According to PBEsol, AlInS2 (#160) has a G_VRH of 36.76 GPa, an isotropic Young's modulus in the Voigt–Reuss–Hill (VRH) scheme of 92.23 GPa, an elastic stiffness c11 of 117.8 GPa, an elastic stiffness c12 of 38.86 GPa, an elastic stiffness c13 of 31.34 GPa and an elastic stiffness c33 of 124.9 GPa.
According to r2SCAN, Co2O3 (#206) has a G_VRH of 143.4 GPa, an isotropic Young's modulus in the Voigt–Reuss–Hill (VRH) scheme of 363.5 GPa, an elastic stiffness c11 of 427.3 GPa, an elastic stiffness c12 of 177.2 GPa and an elastic stiffness c44 of 157.1 GPa.
At the SevenNet-l3i5 (machine-learned potential) level, Mg6CdAl (#123) shows a G_VRH of 9.20 GPa, an isotropic Young's modulus in the Voigt–Reuss–Hill (VRH) scheme of 25.74 GPa, an elastic stiffness c11 of 57.47 GPa, an elastic stiffness c12 of 34.04 GPa, an elastic stiffness c13 of 35.38 GPa and an elastic stiffness c33 of 56.03 GPa.
At the PET-OMat-S (machine-learned potential) level, Ru3RhAl4 (#65) shows a G_VRH of 100.5 GPa, an isotropic Young's modulus in the Voigt–Reuss–Hill (VRH) scheme of 257.0 GPa, a Voigt-Reuss-Hill Poisson ratio ν_VRH of 0.278, a longitudinal sound velocity vl (polycrystalline) of 6.446 km/s, a shear sound speed (polycrystalline) of 3.572 km/s and a ΘD (elastic) of 497.0 K.
At the PET-OMat-S (machine-learned potential) level, Mn6Ga2C (#225) shows a G_VRH of 69.36 GPa, an isotropic Young's modulus in the Voigt–Reuss–Hill (VRH) scheme of 167.0 GPa, an elastic stiffness c11 of 215.7 GPa, an elastic stiffness c12 of 3.68 GPa, an elastic stiffness c13 of 66.00 GPa and an elastic stiffness c33 of 144.7 GPa.
At the SevenNet-0 (machine-learned potential) level, UCo2Ni2In (#20) shows a G_VRH of 26.05 GPa, an isotropic Young's modulus in the Voigt–Reuss–Hill (VRH) scheme of 73.71 GPa, a Γ-point frequency of the computational cell's topmost phonon branch of 283.1 cm^-1, a ΔE vs. Imm2 order of -2.504 meV atom⁻¹, a Voigt-Reuss-Hill Poisson ratio ν_VRH of 0.414 and a longitudinal sound velocity vl (polycrystalline) of 3.946 km/s.
According to MACE-MPA-0 (machine-learned potential), CaAuAg3 (I4mm) (on the lattice of CaAuCd3) has a G_VRH of 10.43 GPa, an isotropic Young's modulus in the Voigt–Reuss–Hill (VRH) scheme of 27.73 GPa, an elastic stiffness c11 of 33.13 GPa, an elastic stiffness c12 of 22.16 GPa, an elastic stiffness c13 of 21.94 GPa and an elastic stiffness c33 of 50.18 GPa.
At the SevenNet-l3i5 (machine-learned potential) level, RbNiF6 (#166) shows a G_VRH of 10.70 GPa, an isotropic Young's modulus in the Voigt–Reuss–Hill (VRH) scheme of 28.84 GPa, an elastic stiffness c11 of 54.76 GPa, an elastic stiffness c12 of 24.18 GPa, an elastic stiffness c13 of 17.61 GPa and an elastic stiffness c33 of 55.78 GPa.
At the MACE-MPA-0 (machine-learned potential) level, Cu4Sn2Te5S (Cm) shows a G_VRH of 6.06 GPa, an isotropic Young's modulus in the Voigt–Reuss–Hill (VRH) scheme of 16.31 GPa, a Voigt-Reuss-Hill Poisson ratio ν_VRH of 0.345, a longitudinal sound velocity vl (polycrystalline) of 2.113 km/s, a shear sound speed (polycrystalline) of 1.028 km/s and a ΘD (elastic) of 113.2 K.
According to PET-OMat-S (machine-learned potential), MgLa2TaO6 (#148) has a G_VRH of 70.94 GPa, an isotropic Young's modulus in the Voigt–Reuss–Hill (VRH) scheme of 183.8 GPa, an elastic stiffness c11 of 273.4 GPa, an elastic stiffness c12 of 124.2 GPa, an elastic stiffness c13 of 85.30 GPa and an elastic stiffness c33 of 227.9 GPa.
At the PET-MAD-S 1.6 (machine-learned potential) level, La4RhLi3 (#25) (remark: doubtful: it relaxed to a cell whose proportions differ from the given one's by over 8%) shows a G_VRH of 6.54 GPa, an isotropic Young's modulus in the Voigt–Reuss–Hill (VRH) scheme of 18.33 GPa, a Voigt-Reuss-Hill Poisson ratio ν_VRH of 0.401, a longitudinal sound velocity vl (polycrystalline) of 2.772 km/s, a shear sound speed (polycrystalline) of 1.126 km/s and a ΘD (elastic) of 126.0 K.
According to PET-OMat-S (machine-learned potential), Sc2Rh4ZnAl (#166) has a G_VRH of 69.58 GPa, an isotropic Young's modulus in the Voigt–Reuss–Hill (VRH) scheme of 181.2 GPa, an elastic stiffness c11 of 246.3 GPa, an elastic stiffness c12 of 107.6 GPa, an elastic stiffness c13 of 104.5 GPa and an elastic stiffness c33 of 250.0 GPa.
At the SevenNet-0 (machine-learned potential) level, Ta2CrWN2 (#11) shows a G_VRH of 82.60 GPa, an isotropic Young's modulus in the Voigt–Reuss–Hill (VRH) scheme of 224.8 GPa, a Voigt-Reuss-Hill Poisson ratio ν_VRH of 0.360, a longitudinal sound velocity vl (polycrystalline) of 5.101 km/s, a shear sound speed (polycrystalline) of 2.382 km/s and a ΘD (elastic) of 349.8 K.
According to PET-OMat-S (machine-learned potential), ZrTa2Fe3 (#123) has a G_VRH of 60.47 GPa, an isotropic Young's modulus in the Voigt–Reuss–Hill (VRH) scheme of 163.6 GPa, an elastic stiffness c11 of 284.1 GPa, an elastic stiffness c12 of 134.3 GPa, an elastic stiffness c13 of 136.8 GPa and an elastic stiffness c33 of 282.3 GPa.
At the rigid-ion Morse (force field) level, SrSi4O9 (#188) shows a G_VRH of 26.90 GPa, an isotropic Young's modulus in the Voigt–Reuss–Hill (VRH) scheme of 75.10 GPa, an elastic stiffness c11 of 185.0 GPa, an elastic stiffness c12 of 60.59 GPa, an elastic stiffness c13 of 83.37 GPa and an elastic stiffness c33 of 292.6 GPa.
At the PET-MAD-S 1.6 (machine-learned potential) level, pyrite-type IrS2 shows a G_VRH of 86.42 GPa, an isotropic Young's modulus in the Voigt–Reuss–Hill (VRH) scheme of 216.3 GPa, an elastic stiffness c11 of 267.5 GPa, an elastic stiffness c12 of 84.17 GPa, an elastic stiffness c44 of 83.09 GPa and a Voigt-Reuss-Hill Poisson ratio ν_VRH of 0.252.
At the PET-OMat-S (machine-learned potential) level, MgAg2GeS4 (#121) shows a G_VRH of 17.79 GPa, an isotropic Young's modulus in the Voigt–Reuss–Hill (VRH) scheme of 48.21 GPa, an elastic stiffness c11 of 68.32 GPa, an elastic stiffness c12 of 48.89 GPa, an elastic stiffness c13 of 47.67 GPa and an elastic stiffness c33 of 75.00 GPa.
According to PET-OMat-S (machine-learned potential), Sc3Te2Se2 (C2/m) has a G_VRH of 32.64 GPa, an isotropic Young's modulus in the Voigt–Reuss–Hill (VRH) scheme of 80.24 GPa, a Voigt-Reuss-Hill Poisson ratio ν_VRH of 0.229, a longitudinal sound velocity vl (polycrystalline) of 4.271 km/s, a shear sound speed (polycrystalline) of 2.532 km/s and a ΘD (elastic) of 283.5 K.
According to MACE-MPA-0 (machine-learned potential), PdAuIn2 (#164) has a G_VRH of 13.74 GPa, an isotropic Young's modulus in the Voigt–Reuss–Hill (VRH) scheme of 38.80 GPa, an elastic stiffness c11 of 76.68 GPa, an elastic stiffness c12 of 69.82 GPa, an elastic stiffness c13 of 58.67 GPa and an elastic stiffness c33 of 149.3 GPa.
At the MACE-MPA-0 (machine-learned potential) level, Mg3Ni3P4 (#215) shows a G_VRH of 26.19 GPa, an isotropic Young's modulus in the Voigt–Reuss–Hill (VRH) scheme of 71.83 GPa, an elastic stiffness c11 of 125.5 GPa, an elastic stiffness c12 of 76.81 GPa, an elastic stiffness c44 of 27.51 GPa and a Voigt-Reuss-Hill Poisson ratio ν_VRH of 0.371.
According to PET-MAD-S 1.6+D3(BJ) (machine-learned potential), Sr4As2ClBr (Imma) has a G_VRH of 23.76 GPa, an isotropic Young's modulus in the Voigt–Reuss–Hill (VRH) scheme of 58.18 GPa, a Γ-point frequency of the computational cell's topmost phonon branch of 184.1 cm^-1, a relative energy vs. the P2/m ordering with 46% heteroatomic pairs of 44.67 meV atom⁻¹, a Voigt-Reuss-Hill Poisson ratio ν_VRH of 0.224 and a longitudinal sound velocity vl (polycrystalline) of 4.022 km/s.
At the PET-OMat-S (machine-learned potential) level, CuAu-ordered CuInS2 shows a G_VRH of 25.36 GPa, an isotropic Young's modulus in the Voigt–Reuss–Hill (VRH) scheme of 67.36 GPa, an elastic stiffness c11 of 111.5 GPa, an elastic stiffness c12 of 32.30 GPa, an elastic stiffness c13 of 54.27 GPa and an elastic stiffness c33 of 83.13 GPa.
At the rev-vdW-DF2 level, HgB2C8N8 (#164) (lattice parameters set to ZnB2C8N8 values) shows a G_VRH of 5.18 GPa, an isotropic Young's modulus in the Voigt–Reuss–Hill (VRH) scheme of 14.67 GPa, an elastic stiffness c11 of 33.90 GPa, an elastic stiffness c12 of 24.72 GPa and an elastic stiffness c13 of 25.15 GPa.
At the PET-MAD-S 1.6 (machine-learned potential) level, V2CTe (#194) shows a G_VRH of 72.28 GPa, an isotropic Young's modulus in the Voigt–Reuss–Hill (VRH) scheme of 187.7 GPa, an elastic stiffness c11 of 271.2 GPa, an elastic stiffness c12 of 161.8 GPa, an elastic stiffness c13 of 59.43 GPa and an elastic stiffness c33 of 299.5 GPa.
According to PBEsol, Sr4CuAuAs2 (#123) has a G_VRH of 29.27 GPa, an isotropic Young's modulus in the Voigt–Reuss–Hill (VRH) scheme of 72.30 GPa, an elastic stiffness c11 of 83.09 GPa, an elastic stiffness c12 of 34.02 GPa, an elastic stiffness c13 of 20.00 GPa and an elastic stiffness c33 of 95.17 GPa.
According to PET-MAD-S 1.6 (machine-learned potential), B4PBiSb2 (#25) has a G_VRH of 88.51 GPa, an isotropic Young's modulus in the Voigt–Reuss–Hill (VRH) scheme of 209.1 GPa, a Voigt-Reuss-Hill Poisson ratio ν_VRH of 0.181, a longitudinal sound velocity vl (polycrystalline) of 5.914 km/s, a shear sound speed (polycrystalline) of 3.689 km/s and a ΘD (elastic) of 472.4 K.
At the r2SCAN+rVV10 level, MnGa2S4 (P-3m1) (remark: not the ground state) shows a G_VRH of 24.10 GPa, an isotropic Young's modulus in the Voigt–Reuss–Hill (VRH) scheme of 60.97 GPa, an elastic stiffness c11 of 116.2 GPa, an elastic stiffness c12 of 38.14 GPa, an elastic stiffness c13 of 15.98 GPa and an elastic stiffness c33 of 53.12 GPa.
At the EAM (force field) level, Pd8AgAu (P2/m) shows a G_VRH of 43.76 GPa, an isotropic Young's modulus in the Voigt–Reuss–Hill (VRH) scheme of 121.4 GPa, a Voigt-Reuss-Hill Poisson ratio ν_VRH of 0.387, a longitudinal sound velocity vl (polycrystalline) of 4.329 km/s, a shear sound speed (polycrystalline) of 1.857 km/s and a ΘD (elastic) of 252.6 K.
At the PET-MAD-S 1.6 (machine-learned potential) level, GaAl6P4As3 (#160) shows a G_VRH of 44.02 GPa, an isotropic Young's modulus in the Voigt–Reuss–Hill (VRH) scheme of 110.2 GPa, an elastic stiffness c11 of 141.5 GPa, an elastic stiffness c12 of 44.96 GPa, an elastic stiffness c13 of 35.32 GPa and an elastic stiffness c33 of 152.3 GPa.
At the PET-MAD-S 1.6+D3(BJ) (machine-learned potential) level, NaLi3ZrSe2S2 (#35) shows a G_VRH of 8.31 GPa, an isotropic Young's modulus in the Voigt–Reuss–Hill (VRH) scheme of 22.27 GPa, a Voigt-Reuss-Hill Poisson ratio ν_VRH of 0.341, a longitudinal sound velocity vl (polycrystalline) of 3.630 km/s, a shear sound speed (polycrystalline) of 1.786 km/s and a ΘD (elastic) of 203.3 K.
At the EAM (force field) level, FeCo2Al3 (#139) shows a G_VRH of 36.97 GPa, an isotropic Young's modulus in the Voigt–Reuss–Hill (VRH) scheme of 101.2 GPa, an elastic stiffness c11 of 204.5 GPa, an elastic stiffness c12 of 63.09 GPa, an elastic stiffness c13 of 119.0 GPa and an elastic stiffness c33 of 142.3 GPa.
At the GFN1-xTB (tight binding) level, AuCu7 (#225) shows a G_VRH of 20.16 GPa, an isotropic Young's modulus in the Voigt–Reuss–Hill (VRH) scheme of 55.88 GPa, an elastic stiffness c11 of 99.47 GPa, an elastic stiffness c12 of 72.74 GPa, an elastic stiffness c44 of 26.56 GPa and a Voigt-Reuss-Hill Poisson ratio ν_VRH of 0.386.